Calculated properties

Formula, Symmetry, System, Functional, Remark, Result
diamond cubic Si, Fd-3m, "Te on Si's site next to Te on Si's site, net spin 0 μB at charge +2 and 1 μB at charge +1", HSE06 hybrid DFT, it has rearranged away from the named sites; such energies were too low in their lab check, "vertical transition energy for radiative electron capture, initial charge state +2 0.28 eV; E_opt (vertical), electron photoionization to the conduction band from charge +1 0.35 eV; vertical transition energy for radiative hole capture, initial charge state +1 0.79 eV; vertical photoionization energy for hole emission from charge state +2 0.85 eV"
rutile TiO₂, -, "Cr_Ti center, net spin 0 μB at charge +2 and 1 μB at charge +1", DD-r2SCAN, a lower electronic state was found; depends on the cell's size; such values missed their lab check, "vertical transition energy for radiative electron capture, initial charge state +2 1.86 eV"
zinc-blende GaAs, -, "Au_Ga center, net spin 1 μB at charge -1 and 0 μB at charge -2", HSE06 hybrid DFT, such energies were too low in their lab check, "vertical transition energy for radiative electron capture, initial charge state -1 0.49 eV; E_opt (vertical), electron photoionization to the conduction band from charge -2 0.73 eV; vertical transition energy for radiative hole capture, initial charge state -2 0.62 eV; vertical photoionization energy for hole emission from charge state -1 0.86 eV"
diamond (C), -, "Re_C center, net spin 2 μB at charge +1 and 1 μB at charge 0", DD-r2SCAN, such values missed their lab check, "vertical transition energy for radiative electron capture, initial charge state +1 3.81 eV; E_opt (vertical), electron photoionization to the conduction band from charge 0 3.88 eV; vertical transition energy for radiative hole capture, initial charge state 0 1.70 eV; vertical photoionization energy for hole emission from charge state +1 1.78 eV"
cubic yttrium oxide, -, "manganese on the yttrium site, 6-fold O-coordinated Y site, mean distance 2.28 Å, total magnetic moment 3 μB for q = +1 and 4 μB for q = 0", DD-r2SCAN, such values missed their lab check, "vertical transition energy for radiative electron capture, initial charge state +1 2.73 eV; E_opt (vertical), electron photoionization to the conduction band from charge 0 5.94 eV"
2H-AlN, -, "K_Al center, net spin 0 μB at charge +2 and 1 μB at charge +1", DD-r2SCAN, the spin is unsure; may be a broken-symmetry spin state; such values missed their lab check, "vertical transition energy for radiative electron capture, initial charge state +2 4.61 eV; E_opt (vertical), electron photoionization to the conduction band from charge +1 6.31 eV; vertical transition energy for radiative hole capture, initial charge state +1 0.33 eV; vertical photoionization energy for hole emission from charge state +2 2.04 eV"
wurtzite GaN, P63mc, "Cd on Ga's site next to Cd on Ga's site, net spin 1 μB at charge -1 and 0 μB at charge -2", r2SCAN meta-GGA, the pair isn't bound at some charges; such energies were too low in their lab check, "vertical transition energy for radiative electron capture, initial charge state -1 1.08 eV; E_opt (vertical), electron photoionization to the conduction band from charge -2 1.66 eV; vertical transition energy for radiative hole capture, initial charge state -2 0.70 eV; vertical photoionization energy for hole emission from charge state -1 1.29 eV"
hafnium zirconium oxide (HfZrO₄), Pc, "nearest-neighbor W_Hf–Hᵢ pair, net spin 1 μB at charge +2 and 2 μB at charge +1, in a metastable form at charge +1", DD-r2SCAN, the pair isn't bound at some charges; the host also self-traps holes; such values missed their lab check, "vertical transition energy for radiative hole capture, initial charge state +1 2.58 eV; vertical photoionization energy for hole emission from charge state +2 4.52 eV"